Relaxed structures from a DFT study of C on N's site next to Si on B's site in BN (F-43m)

They can include metastable forms and reference structures, such as a clean host or a free molecule. Learned potentials proposed many of the starting structures, and made any amorphous part.

A periodic cell (B127CN127Si, charge +1, net moment 1 μB), relaxed in HSE06:
256
Lattice="-7.1926 7.1926 7.1926 7.1926 -7.1926 7.1926 7.1926 7.1926 -7.1926" pbc="T T T"
B 7.192 5.398 -5.394
B 5.394 7.192 -5.394
N 8.092 4.497 -4.495
N 6.294 6.294 -4.497
B 7.19 3.608 -3.592
B 5.395 5.396 -3.599
B 5.392 8.986 -3.598
N 4.493 2.697 -2.698
N 8.089 2.716 -2.68
N 6.294 4.498 -2.698
N 4.497 6.293 -2.701
N 4.494 9.89 -2.699
B 7.188 1.802 -1.786
B 10.793 1.813 -1.782
B 5.396 3.595 -1.801
B 8.992 3.609 -1.786
B 3.603 5.388 -1.809
B 7.197 5.397 -1.8
B 5.406 7.191 -1.811
B 3.6 8.993 -1.809
N 0.9 0.899 -0.898
N 4.49 0.898 -0.895
N 8.09 0.901 -0.895
N 11.69 0.903 -0.894
N 2.698 2.69 -0.906
N 6.293 2.698 -0.897
N 9.89 2.705 -0.891
N 4.499 4.492 -0.905
N 8.093 4.501 -0.895
N 2.7 6.291 -0.905
N 6.301 6.293 -0.906
N 4.512 8.094 -0.917
N 2.698 9.903 -0.912
N 0.898 11.69 -0.899
B 0.003 0.002 0.004
B 3.593 0 0.003
B 7.19 0 0.004
B 10.789 0.002 0.003
B 1.799 1.795 -0.001
B 5.394 1.795 0
B 8.991 1.8 0.004
B 3.601 3.581 -0.014
B 7.196 3.596 0
B 1.802 5.35 -0.042
B 5.41 5.39 -0.014
B 3.64 7.188 -0.042
B 1.795 9.027 -0.036
N 0.834 6.216 0.835
N 2.774 8.156 0.835
N 0.899 -0.898 0.9
N 4.493 -0.898 0.902
N 8.092 -0.898 0.9
N 11.687 -0.898 0.899
N -0.899 0.899 0.9
N 2.696 0.899 0.9
N 6.293 0.898 0.9
N 9.889 0.899 0.9
N 0.897 2.694 0.898
N 4.498 2.693 0.896
N 8.092 2.697 0.9
N 11.683 2.694 0.901
N 2.701 4.474 0.878
N 6.298 4.493 0.896
N 4.516 6.29 0.878
N 0.899 9.892 0.9
N -0.9 11.69 0.899
B 3.597 -1.794 1.8
B 7.195 -1.795 1.799
B 10.787 -1.796 1.797
B 1.798 0.001 1.799
B 5.394 0 1.799
B 8.991 0 1.797
B -0.002 1.795 1.799
B 3.597 1.796 1.797
B 7.195 1.795 1.796
B 10.786 1.796 1.799
B 1.796 3.587 1.797
B 5.407 3.584 1.788
B 8.99 3.597 1.799
B -0.043 5.35 1.803
B 3.63 5.361 1.751
B 7.194 5.394 1.797
Si 1.813 7.177 1.814
B 5.404 7.195 1.797
B -0.037 9.027 1.796
B 3.64 9.034 1.803
B 1.799 10.8 1.8
N 4.497 -2.693 2.699
N 8.094 -2.695 2.697
N 11.685 -2.694 2.696
N 2.697 -0.898 2.697
N 6.294 -0.897 2.698
N 9.889 -0.899 2.696
N 0.9 0.899 2.697
N 4.495 0.9 2.697
N 8.092 0.899 2.697
N 11.686 0.897 2.697
N -0.907 2.69 2.698
N 2.697 2.697 2.697
N 6.297 2.693 2.697
N 9.888 2.697 2.698
N 0.877 4.474 2.701
N 4.518 4.472 2.704
N 8.091 4.496 2.697
N -0.906 6.291 2.701
N 6.293 6.294 2.697
N 4.516 8.114 2.701
N -0.912 9.903 2.699
N 2.7 9.897 2.701
C 2.823 6.168 2.823
N 0.834 8.156 2.775
B 3.603 -3.585 3.604
B 7.197 -3.594 3.595
B 1.8 -1.794 3.597
B 5.395 -1.794 3.596
B 8.992 -1.799 3.593
B 0.002 0 3.594
B 3.594 0.002 3.595
B 7.192 0.001 3.593
B 10.789 -0.002 3.593
B 1.796 1.796 3.597
B 5.394 1.797 3.594
B 8.99 1.798 3.593
B -0.015 3.581 3.601
B 3.597 3.588 3.598
B 7.194 3.596 3.594
B 10.785 3.596 3.596
B -1.81 5.388 3.604
B 1.751 5.361 3.631
B 5.403 5.393 3.598
B -0.043 7.188 3.641
B 3.63 7.24 3.631
B -1.81 8.993 3.6
B 1.802 9.034 3.641
N 4.499 -4.488 4.5
N 2.698 -2.693 4.498
N 6.293 -2.696 4.493
N 9.891 -2.699 4.492
N 0.901 -0.898 4.494
N 4.492 -0.897 4.493
N 8.092 -0.899 4.494
N -0.896 0.898 4.491
N 2.696 0.9 4.496
N 6.293 0.9 4.494
N 9.89 0.899 4.494
N 0.895 2.693 4.498
N 4.497 2.694 4.498
N 8.091 2.698 4.494
N -0.906 4.492 4.5
N 2.704 4.472 4.519
N 6.297 4.494 4.498
N -2.702 6.293 4.498
N 0.877 6.29 4.517
N 4.519 6.287 4.519
N -0.918 8.094 4.513
N 2.701 8.114 4.517
B 7.196 -5.394 5.395
B 5.396 -3.593 5.397
B 8.992 -3.608 5.382
B 3.595 -1.794 5.396
B 7.19 -1.802 5.384
B 1.798 0 5.395
B 5.385 0.002 5.385
B 8.992 -0.001 5.384
B 0 1.795 5.395
B 3.593 1.797 5.395
B 7.187 1.803 5.386
B -1.802 3.595 5.397
B 1.788 3.584 5.408
B 5.393 3.598 5.394
B 8.989 3.606 5.385
B -3.6 5.396 5.396
B -0.015 5.39 5.41
B 3.597 5.393 5.404
B 7.194 5.398 5.395
B -5.395 7.192 5.395
B -1.811 7.191 5.407
B 1.796 7.195 5.405
B 5.407 7.203 5.408
B -3.599 8.986 5.392
N 6.293 -4.497 6.293
N 4.493 -2.696 6.294
N 8.089 -2.714 6.276
N 2.697 -0.897 6.295
N 6.28 -0.9 6.281
N 0.899 0.898 6.294
N 4.493 0.9 6.293
N 8.092 0.899 6.292
N -0.898 2.698 6.293
N 2.696 2.693 6.298
N 6.293 2.698 6.293
N -2.699 4.498 6.294
N 0.895 4.493 6.299
N 4.497 4.494 6.298
N -4.497 6.294 6.295
N -0.907 6.293 6.302
N 2.697 6.294 6.294
N 6.298 6.294 6.298
B 5.394 -5.394 7.197
B 3.594 -3.594 7.198
B 7.188 -3.608 7.189
B 1.798 -1.795 7.196
B 5.383 -1.802 7.191
B 0.003 -0.001 7.191
B 3.593 0.001 7.193
B 7.156 0.003 7.157
B -1.787 1.802 7.189
B 1.796 1.795 7.196
B 5.385 1.803 7.188
B -3.593 3.608 7.191
B 0 3.596 7.197
B 3.593 3.596 7.195
B 7.187 3.605 7.188
B -5.395 5.398 7.193
B -1.801 5.397 7.198
B 1.796 5.394 7.195
B 5.395 5.398 7.195
N 2.696 -2.695 8.095
N 6.275 -2.714 8.09
N 0.899 -0.898 8.093
N 4.493 -0.899 8.093
N -0.896 0.901 8.091
N 2.696 0.898 8.093
N 6.291 0.899 8.092
N -2.681 2.716 8.09
N 0.899 2.697 8.093
N 4.493 2.698 8.092
N -4.496 4.497 8.093
N -0.896 4.501 8.094
N 2.696 4.496 8.092
B 5.381 -3.608 8.993
B 3.592 -1.799 8.993
B 1.797 0 8.992
B 5.384 -0.001 8.993
B 0.003 1.8 8.992
B 3.593 1.798 8.991
B -1.786 3.609 8.993
B 1.798 3.597 8.991
B 5.385 3.606 8.99
N 4.491 -2.699 9.891
N 2.696 -0.899 9.89
N 0.899 0.898 9.889
N 4.493 0.899 9.89
N -0.892 2.705 9.891
N 2.697 2.697 9.889
B 1.796 -1.796 10.788
B 0.002 0.002 10.79
B 3.592 -0.002 10.79
B -1.783 1.813 10.794
B 1.798 1.796 10.786
B 3.595 3.596 10.786
N 2.695 -2.694 11.686
N 0.898 -0.898 11.688
N -0.895 0.903 11.691
N 2.696 0.897 11.686
N 0.9 2.694 11.683

A periodic cell (B127CN127Si), relaxed in HSE06:
256
Lattice="-7.1926 7.1926 7.1926 7.1926 -7.1926 7.1926 7.1926 7.1926 -7.1926" pbc="T T T"
N 6.293 8.091 -6.293
B 7.192 5.397 -5.394
N 8.091 4.498 -4.494
N 6.293 6.294 -4.496
B 7.188 3.608 -3.591
B 5.393 5.397 -3.598
B 5.393 8.988 -3.599
N 4.491 2.699 -2.696
N 8.087 2.716 -2.68
N 6.292 4.5 -2.696
N 4.496 6.294 -2.7
N 2.698 8.093 -2.699
B 7.187 1.803 -1.786
B 10.788 1.804 -1.789
B 5.393 3.598 -1.797
B 8.99 3.607 -1.787
B 3.6 5.391 -1.803
B 7.195 5.398 -1.798
B 5.405 7.194 -1.808
B 3.601 8.996 -1.809
N 0.899 0.898 -0.899
N 4.489 0.899 -0.895
N 8.088 0.903 -0.893
N 11.689 0.901 -0.894
N 2.696 2.691 -0.905
N 6.291 2.7 -0.895
N 9.888 2.704 -0.892
N 4.496 4.494 -0.902
N 8.092 4.501 -0.895
N 2.698 6.292 -0.904
N 6.3 6.295 -0.905
N 4.512 8.096 -0.918
N 2.699 9.91 -0.919
N 0.9 11.691 -0.9
B 0.002 -0.001 0.003
B 3.593 0.001 0.003
B 7.19 0.002 0.003
B 10.788 0 -0.001
B 1.796 1.796 -0.002
B 5.392 1.798 0.003
B 8.989 1.8 0.003
B 12.584 1.795 0.001
B 3.595 3.588 -0.005
B 7.193 3.599 0.003
B 10.785 3.597 0.003
B 1.799 5.356 -0.032
B 5.402 5.395 -0.005
B 3.635 7.192 -0.032
B 1.8 9.03 -0.038
N 0.816 6.229 0.817
N 2.761 8.175 0.817
N 0.901 -0.899 0.901
N 4.493 -0.898 0.901
N 8.092 -0.897 0.9
N 11.687 -0.898 0.899
N 2.695 0.899 0.9
N 6.293 0.899 0.901
N 9.888 0.899 0.9
N 0.895 2.692 0.896
N 4.497 2.693 0.898
N 8.092 2.698 0.901
N 11.682 2.694 0.9
N 2.697 4.476 0.882
N 6.298 4.494 0.898
N 4.514 6.293 0.882
N 0.896 9.898 0.897
N -0.901 11.691 0.9
B 3.596 -1.795 1.799
B 7.195 -1.794 1.798
B 10.786 -1.795 1.797
B 1.798 0.001 1.799
B 5.393 0.002 1.799
B 8.99 0 1.798
B 12.586 0 1.797
B -0.002 1.796 1.797
B 3.595 1.8 1.799
B 7.195 1.796 1.8
B 10.785 1.796 1.798
B 1.796 3.593 1.797
B 5.405 3.586 1.802
B 8.989 3.598 1.799
B -0.033 5.356 1.799
B 3.628 5.362 1.801
B 7.191 5.396 1.799
Si 1.809 7.181 1.81
B 5.397 7.195 1.797
B -0.039 9.03 1.801
B 3.635 9.024 1.799
B 1.798 10.796 1.799
N 4.496 -2.694 2.697
N 8.093 -2.695 2.697
N 11.682 -2.692 2.697
N 2.696 -0.898 2.697
N 6.293 -0.898 2.697
N 9.889 -0.898 2.697
N 0.899 0.899 2.696
N 4.494 0.899 2.697
N 8.093 0.898 2.697
N 11.686 0.898 2.697
N -0.906 2.691 2.697
N 2.697 2.696 2.698
N 6.302 2.689 2.698
N 9.888 2.697 2.697
N 0.882 4.476 2.698
N 4.526 4.465 2.698
N 8.091 4.497 2.697
N -0.905 6.292 2.699
N 6.294 6.294 2.698
N -2.7 8.093 2.698
N 4.514 8.109 2.698
N -0.92 9.91 2.699
N 2.698 9.896 2.699
C 2.781 6.21 2.782
N 0.816 8.175 2.762
B 3.6 -3.59 3.601
B 10.786 -3.595 3.595
B 1.799 -1.795 3.597
B 5.393 -1.796 3.594
B 8.991 -1.798 3.594
B 0.002 0.001 3.593
B 3.593 0.002 3.594
B 7.192 0.001 3.594
B 10.789 0 3.594
B 1.798 1.8 3.596
B 5.395 1.797 3.596
B 8.99 1.799 3.594
B -0.006 3.588 3.596
B 3.601 3.592 3.601
B 7.193 3.596 3.596
B -1.804 5.391 3.601
B 1.8 5.362 3.629
B 5.398 5.39 3.601
B -0.033 7.192 3.636
B 3.628 7.19 3.629
B -1.81 8.996 3.601
B 1.799 9.024 3.636
N 4.496 -4.491 4.497
N 2.696 -2.694 4.497
N 6.292 -2.697 4.492
N 9.889 -2.698 4.493
N 0.901 -0.898 4.494
N 4.49 -0.898 4.49
N 8.091 -0.899 4.494
N -0.896 0.899 4.49
N 2.696 0.899 4.495
N 6.292 0.899 4.493
N -2.697 2.699 4.492
N 0.897 2.693 4.497
N 4.498 2.691 4.499
N 8.092 2.699 4.493
N -0.903 4.494 4.497
N 2.697 4.465 4.527
N 6.299 4.492 4.499
N -2.701 6.294 4.497
N 0.881 6.293 4.515
N 4.526 6.293 4.527
N -0.918 8.096 4.513
N 2.697 8.109 4.515
B 5.393 -3.597 5.393
B 8.99 -3.607 5.384
B 3.593 -1.796 5.394
B 7.188 -1.802 5.384
B 1.798 0.002 5.394
B 5.383 0 5.384
B 8.991 0 5.388
B 0.003 1.798 5.392
B 3.595 1.797 5.396
B 7.188 1.802 5.388
B -1.798 3.598 5.393
B 1.802 3.586 5.406
B 5.394 3.597 5.395
B 8.99 3.608 5.384
B -3.599 5.397 5.394
B -0.006 5.395 5.403
B 3.601 5.39 5.399
B 7.193 5.396 5.396
B -1.809 7.194 5.406
B 1.796 7.195 5.398
B 5.405 7.189 5.406
B -3.6 8.988 5.394
N 6.291 -4.499 6.291
N 4.491 -2.697 6.292
N 8.087 -2.714 6.275
N 2.696 -0.898 6.294
N 6.273 -0.9 6.274
N 0.9 0.899 6.293
N 4.492 0.899 6.293
N 8.089 0.902 6.287
N -0.896 2.7 6.291
N 2.697 2.689 6.303
N 6.293 2.698 6.294
N -2.697 4.5 6.292
N 0.897 4.494 6.298
N 4.498 4.492 6.3
N -4.497 6.294 6.294
N -0.906 6.295 6.301
N 2.697 6.294 6.295
N 6.302 6.294 6.303
B 7.187 -3.608 7.188
B 1.797 -1.794 7.196
B 5.383 -1.802 7.188
B 0.002 0.002 7.191
B 3.594 0.001 7.193
B 7.154 -0.002 7.155
B -1.787 1.803 7.188
B 1.799 1.796 7.196
B 5.387 1.802 7.189
B -3.592 3.608 7.188
B 0.003 3.599 7.193
B 3.595 3.596 7.194
B 7.188 3.604 7.189
B -5.395 5.397 7.193
B -1.799 5.398 7.196
B 1.798 5.396 7.192
B 5.395 5.396 7.194
N 2.696 -2.695 8.094
N 6.274 -2.714 8.088
N 0.899 -0.897 8.093
N 4.493 -0.899 8.092
N -0.894 0.903 8.089
N 2.697 0.898 8.094
N 6.286 0.902 8.09
N -2.681 2.716 8.088
N 0.9 2.698 8.092
N 4.492 2.699 8.093
N -4.495 4.498 8.092
N -0.896 4.501 8.093
N 2.696 4.496 8.092
B 5.383 -3.607 8.991
B 3.593 -1.798 8.992
B 1.797 0 8.991
B 5.387 0 8.992
B 0.002 1.8 8.99
B 3.594 1.799 8.991
B -1.788 3.607 8.991
B 1.798 3.598 8.99
B 5.383 3.608 8.991
N 4.492 -2.698 9.89
N 2.696 -0.898 9.889
N 0.899 0.899 9.889
N -0.893 2.704 9.889
N 2.696 2.697 9.889
B 3.594 -3.595 10.787
B 1.796 -1.795 10.787
B -0.002 0 10.789
B 3.593 0 10.79
B -1.79 1.804 10.789
B 1.797 1.796 10.786
B 0.002 3.597 10.786
N 2.696 -2.692 11.683
N 0.899 -0.898 11.688
N -0.895 0.901 11.69
N 2.696 0.897 11.686
N 0.899 2.694 11.683
B 1.796 0 12.587
B 0 1.795 12.585

A periodic cell (B127CN127Si, charge +1, net moment 1 μB), relaxed in DD-r2SCAN (22.4% exact exchange):
256
Lattice="-7.1836 7.1836 7.1836 7.1836 -7.1836 7.1836 7.1836 7.1836 -7.1836" pbc="T T T"
N 6.285 8.081 -6.284
B 7.183 5.391 -5.388
B 5.387 7.183 -5.387
N 8.081 4.491 -4.489
N 6.286 6.285 -4.491
B 7.18 3.603 -3.588
B 5.388 5.388 -3.595
B 5.384 8.974 -3.593
N 8.079 2.712 -2.677
N 6.285 4.492 -2.695
N 4.491 6.284 -2.697
N 4.487 9.877 -2.695
B 7.179 1.8 -1.784
B 10.779 1.811 -1.779
B 5.389 3.59 -1.799
B 8.98 3.604 -1.783
B 3.598 5.38 -1.807
B 7.188 5.389 -1.798
B 5.399 7.182 -1.808
B 3.594 8.982 -1.807
N 0.898 0.897 -0.897
N 4.484 0.896 -0.894
N 8.079 0.899 -0.894
N 11.675 0.901 -0.893
N 2.694 2.686 -0.905
N 6.284 2.694 -0.896
N 9.877 2.701 -0.889
N 4.493 4.485 -0.904
N 8.083 4.494 -0.894
N 2.696 6.282 -0.904
N 6.293 6.285 -0.905
N 4.505 8.083 -0.915
N 2.694 9.889 -0.909
B 0.002 0.002 0.004
B 3.588 -0.001 0.003
B 7.181 -0.001 0.005
B 10.775 0.001 0.003
B 1.796 1.792 -0.001
B 5.387 1.792 0.001
B 8.979 1.798 0.005
B 3.596 3.576 -0.014
B 7.187 3.591 0.001
B 1.8 5.342 -0.042
B 5.403 5.383 -0.014
B 3.636 7.179 -0.042
B 1.792 9.015 -0.035
N 0.836 6.209 0.837
N 2.769 8.143 0.838
N 0.898 -0.898 0.899
N 4.487 -0.898 0.901
N 8.081 -0.897 0.899
N 11.672 -0.898 0.898
N 2.692 0.898 0.899
N 6.285 0.897 0.899
N 9.876 0.897 0.899
N 0.895 2.69 0.897
N 4.491 2.689 0.895
N 8.081 2.693 0.899
N 11.668 2.69 0.901
N 2.697 4.468 0.876
N 6.289 4.487 0.895
N 4.51 6.282 0.876
N 0.897 9.879 0.899
B 3.625 5.353 1.747
B 3.591 -1.792 1.799
B 7.185 -1.793 1.797
B 10.773 -1.794 1.795
B 1.795 0.001 1.797
B 5.387 0 1.797
B 8.979 -0.001 1.796
B -0.003 1.792 1.797
B 3.592 1.793 1.795
B 7.186 1.793 1.795
B 10.772 1.793 1.797
B 1.793 3.581 1.795
B 5.4 3.579 1.787
B 8.978 3.592 1.797
B -0.044 5.342 1.801
B 7.185 5.387 1.795
Si 1.809 7.169 1.811
B 5.397 7.185 1.795
B -0.037 9.015 1.794
B 3.636 9.023 1.801
B 1.797 10.786 1.798
N 4.491 -2.69 2.696
N 8.083 -2.692 2.694
N 11.67 -2.691 2.692
N 2.693 -0.897 2.694
N 6.286 -0.896 2.695
N 9.876 -0.898 2.693
N 0.898 0.898 2.694
N 4.489 0.898 2.694
N 8.081 0.897 2.694
N 11.67 0.895 2.694
N -0.907 2.686 2.695
N 2.693 2.694 2.694
N 6.289 2.69 2.694
N 9.875 2.693 2.695
N 0.874 4.468 2.698
N 4.511 4.468 2.7
N 8.08 4.49 2.694
N -0.906 6.282 2.698
N 6.285 6.286 2.694
N 4.51 8.104 2.698
N -0.911 9.89 2.696
N 2.696 9.884 2.698
C 2.819 6.159 2.821
N 0.836 8.143 2.771
B 3.598 -3.581 3.6
B 7.188 -3.589 3.591
B 1.797 -1.792 3.593
B 5.388 -1.792 3.592
B 8.981 -1.797 3.589
B 0.002 -0.001 3.59
B 3.589 0.001 3.591
B 7.183 0 3.589
B 10.775 -0.002 3.589
B 1.793 1.793 3.593
B 5.387 1.794 3.589
B 8.978 1.796 3.589
B -0.016 3.576 3.597
B 3.592 3.582 3.594
B 7.184 3.591 3.589
B 10.771 3.591 3.592
B -1.808 5.38 3.6
B 1.745 5.353 3.627
B 5.396 5.386 3.594
B -0.044 7.179 3.638
B 3.625 7.233 3.627
B -1.808 8.982 3.596
B 1.8 9.023 3.638
N 4.493 -4.483 4.495
N 2.694 -2.69 4.493
N 6.285 -2.692 4.488
N 9.878 -2.696 4.486
N 0.9 -0.898 4.488
N 4.486 -0.896 4.488
N 8.081 -0.898 4.489
N -0.895 0.896 4.486
N 2.692 0.898 4.49
N 6.284 0.898 4.489
N 9.877 0.897 4.489
N 0.893 2.689 4.493
N 4.49 2.691 4.492
N 8.08 2.694 4.489
N -0.906 4.485 4.495
N 2.699 4.468 4.512
N 6.288 4.488 4.492
N -2.699 6.284 4.493
N 0.874 6.282 4.512
N 4.511 6.28 4.512
N -0.917 8.083 4.507
N 2.697 8.104 4.512
N -2.697 9.877 4.489
B 7.187 -5.388 5.389
B 5.389 -3.588 5.39
B 8.98 -3.604 5.376
B 3.59 -1.792 5.389
B 7.18 -1.8 5.377
B 1.795 0 5.388
B 5.377 0.002 5.379
B 8.98 -0.002 5.378
B -0.001 1.792 5.389
B 3.588 1.794 5.389
B 7.178 1.801 5.38
B -1.801 3.59 5.39
B 1.785 3.579 5.401
B 5.385 3.593 5.387
B 8.977 3.601 5.379
B -3.597 5.388 5.389
B -0.016 5.383 5.404
B 3.592 5.386 5.398
B 7.184 5.391 5.389
B -5.389 7.183 5.388
B -1.81 7.182 5.401
B 1.793 7.185 5.399
B 5.4 7.194 5.401
B -3.595 8.974 5.386
N 6.284 -4.492 6.286
N 4.487 -2.692 6.287
N 8.079 -2.711 6.268
N 2.693 -0.896 6.287
N 6.273 -0.899 6.274
N 0.898 0.897 6.287
N 4.487 0.898 6.286
N 8.081 0.898 6.285
N -0.897 2.694 6.286
N 2.692 2.69 6.29
N 6.284 2.695 6.286
N -2.696 4.492 6.287
N 0.893 4.487 6.291
N 4.49 4.488 6.289
N 8.08 4.491 6.286
N -4.493 6.285 6.287
N -0.907 6.285 6.294
N 2.693 6.286 6.287
N 6.289 6.286 6.29
B 7.147 0.003 7.148
B 5.387 -5.388 7.188
B 3.589 -3.589 7.189
B 7.179 -3.604 7.181
B 1.795 -1.793 7.187
B 5.375 -1.8 7.182
B 0.003 -0.001 7.182
B 3.587 0 7.185
B -1.785 1.8 7.181
B 1.793 1.793 7.187
B 5.378 1.801 7.179
B -3.589 3.603 7.182
B -0.001 3.591 7.188
B 3.588 3.591 7.186
B 7.178 3.6 7.179
B -5.389 5.391 7.185
B -1.8 5.389 7.189
B 1.793 5.387 7.187
B 5.387 5.391 7.186
N 2.692 -2.692 8.085
N 6.267 -2.711 8.081
N 0.897 -0.897 8.083
N 4.487 -0.898 8.083
N -0.896 0.899 8.081
N 2.692 0.897 8.083
N 6.283 0.898 8.083
N -2.678 2.712 8.081
N 0.898 2.693 8.083
N 4.487 2.694 8.082
N -4.491 4.491 8.083
N -0.895 4.494 8.084
N 2.692 4.49 8.082
N 6.284 4.491 8.082
B 5.374 -3.604 8.982
B 3.587 -1.797 8.982
B 1.794 -0.001 8.981
B 5.376 -0.002 8.982
B 0.003 1.798 8.981
B 3.587 1.796 8.98
B -1.785 3.604 8.982
B 1.795 3.592 8.98
B 5.377 3.601 8.978
N 4.484 -2.696 9.88
N 2.692 -0.898 9.878
N 0.897 0.897 9.877
N 4.487 0.897 9.878
N -0.891 2.701 9.879
N 2.693 2.693 9.876
B 1.794 -1.794 10.774
B 0.001 0.001 10.777
B 3.587 -0.002 10.777
B -1.781 1.811 10.781
B 1.795 1.793 10.773
B 3.59 3.591 10.772
N 2.691 -2.692 11.672
N 0.896 -0.898 11.674
N -0.894 0.901 11.677
N 2.692 0.895 11.672
N 0.899 2.69 11.669
